Computed values

compound	space group	method	result
CsVS2	C2/c	r²SCAN+rVV10	distance to the next valence band 0.00 eV
orthorhombic RuScTa2	No. 71	r2SCAN meta-GGA	elastic constant (C11) 311 GPa; elastic constant (C12) 136 GPa; elastic constant (C13) 113 GPa; elastic constant (C22) 267 GPa; elastic constant (C23) 110 GPa; elastic constant (C33) 270 GPa
ZrIrIn5	P4/mmm	r2SCAN meta-GGA	volume 21.8 Å³/atom
alpha-O4TeV	-	r²SCAN+U+rVV10	electrons per atom (filled shells, O 2p) 4.9; band centre from the valence band top (filled shells, O 2p) -4.09 eV